Computed values

the reaction HfNI3* → HfNI2* + I* on Hf/N-terminated HfN(100) | r2SCAN+rVV10//rev-vdW-DF2 (remark: this method puts whole depositions too far uphill) | reaction energy for separately adsorbed reactants and products 0.19 eV
CHNH2(a) → CHNH(a) + H(a) on the Al-terminated (100) face of NiAl | r2SCAN+rVV10//rev-vdW-DF2 (remark: not checked against measurements) | reaction energy for separately adsorbed reactants and products -0.96 eV
SiH3SiH2SiH2* → SiH3SiH2* + SiH2* on Co/Si-terminated CoSi2(110) | r2SCAN+rVV10//rev-vdW-DF2 (remark: not checked against measurements; a bond is so stretched that an adsorbate may be little more than its pieces) | reaction energy for separately adsorbed reactants and products -0.57 eV
the reaction Pt(CH2CHCH2)* + O* → Pt(CH2CHCH)* + OH* on Pt(111) | optB88-vdW//rev-vdW-DF2 (remark: this method puts whole depositions too far uphill) | reaction energy for separately adsorbed reactants and products 0.32 eV
reaction Ir(EtCp)* + O* → Ir* + cyclo[C(CH2CH3)(O)CHCHCHCH]* on Ir(100) | RPBE//rev-vdW-DF2 (remark: this method puts whole depositions too far uphill) | reaction energy for separately adsorbed reactants and products 1.24 eV
glassy SiO_x at x = 1.75 (Si40O70 structural model), reaction Si-Si + HCl → Si-Cl + H-Si of one molecule with one Si-Si bond, at a 2.29 Å bond chosen as representative, where the Si under attack is bound to 3 O and 1 Si and the departing Si to 3 O and 1 Si, the latter's back bonds at 108°, 109° and 111° to the bond | PBE0-D3(BJ) on r2SCAN+rVV10 geometries (remark: the same calculation in r2SCAN+rVV10 missed its lab check on reaction energies; the glass is a bond-switching model) | ΔE_r with respect to the isolated gas molecule and the empty glass host (exothermic if < 0) 0.53 eV
*PF2O → *PFO + *F over Rh(100) | RPBE//rev-vdW-DF2 (remark: not checked against measurements) | reaction energy for separately adsorbed reactants and products 0.16 eV
dissociation of adsorbed Si3H8 into adsorbed SiH3SiHSiH3 and adsorbed H on the Si-terminated (011) surface of PtSi (b < a < c setting) precovered with 15.8 Si per nm², lateral cell area: 1.58 nm² | r2SCAN+rVV10//rev-vdW-DF2 (remark: not checked against measurements; the surface itself rearranges; the layer rearranges into a lower form than its reference; an adsorbed state may be short-lived; the search may have missed a lower arrangement of the layer) | reaction energy for separately adsorbed reactants and products -1.34 eV
4H-SiC(0001), with one H on each top Si atom, etch step (*C)3Si• + CF3I(g) → (*C)3SiI + CF3(g) (the dangling bond taking I from CF3I), 0.98 nm² cell | r2SCAN+rVV10 (remark: not checked against measurements; on the hexagonally stacked one of this polytype's two terraces) | ΔE_rxn with reactants and products at infinite separation -1.01 eV | ΔE (separated reactants → adsorbed products) -1.10 eV | energy required to desorb the volatile reaction product 0.09 eV
the reaction Ti(N(CH3)2)3(Cp)* → Ti(N(CH3)2)2(Cp)* + N(CH3)2* on Si/Ti-terminated C54-TiSi2(131) (axes a < b < c) | optB88-vdW//rev-vdW-DF2 (remark: this method puts whole depositions too far uphill; an adsorbate's ring lies on the surface, and has nearly left its metal) | reaction energy for separately adsorbed reactants and products -2.16 eV
clean Si(001)-(2×1), reaction PH2C(CH3)3(g) → PHC(CH3)3* + H* (dissociative adsorption) at facing atoms of two dimer rows (bare Si and bare Si), lateral cell area of 2.36 nm² | rev-vdW-DF2//r2SCAN+rVV10 (remark: not checked against measurements; a state with two lone dangling bonds may have a lower, spin-polarized form) | overall reaction energy, from the separated reactants to the product -1.84 eV
adsorbate-free W(110), reaction Co(C5H5)(CO)* → Co(C5H5)* + CO* (further dissociation; following CoCp(CO)2 → Co(C5H5)(CO)* + CO*; the grafted Co is bonded to four W of the surface), lateral cell area of 1.13 nm² | RPBE//r2SCAN+rVV10 (remark: not checked against measurements; its electronic state is in doubt) | ΔE_rxn 0.43 eV | E_rxn to the product, at the best site located -0.08 eV